## ordered Ga0.5Al0.5AsO4 (#2)
r2SCAN+rVV10, averaged at 300 K results
direction-averaged hole mass: 1.45 m_e